| Compound | Space group | System | Functional | Remark | Defect formation energy [eV] |
|---|---|---|---|---|---|
| Ta₂NbWS₈ | Pmm2, No. 25 | W_Ta× center (site 2 of 2), 24-atom supercell, elemental reference states | rVV10 | - | 0.80 |
| Y₃PdAuAgIn₃ | P3, No. 143 | V_Y× center, 27-atom supercell, elemental reference states | PET-OMAD-S (machine-learned potential) | - | 3.10 |
| Ta₂Mo₂S₃Se₅ | P3m1, No. 156 | S_Se× center (site 1 of 5), 48-atom supercell, elemental reference states | optB88-vdW | doubtful: it includes the strain energy of another functional's geometry | -0.70 |
| RuCu₂O₅ | C2/m, No. 12 | V_O× center (4-fold site), 32-atom supercell, elemental reference states | r²SCAN | - | 1.84 |
| Rb₂Te₅ | C2/m, No. 12 | V_Rb× center, supercell of 28 atoms, under rubidium-rich conditions | HSE06 | doubtful: it includes the strain energy of another functional's geometry | 2.91 |
| Ga₆AlAs₄Sb₃ | Cm, No. 8 | Ga_As× center (site 1 of 4), 42-atom supercell, elemental reference states | MACE-MPA-0 (machine-learned potential) | - | 1.19 |
| HfTi2SiO8 | Cmm2 | neutral Hf-on-Ti antisite (site 1 of 2), 48-atom cell, from the pure elements | PBEsol | - | -0.93 |
| La₈GeTe₄S₃ | R3̄m, No. 166 | Teᵢ× center, 32-atom supercell, elemental reference states | optPBE-vdW | doubtful: it includes the strain energy of another functional's geometry | 1.39 |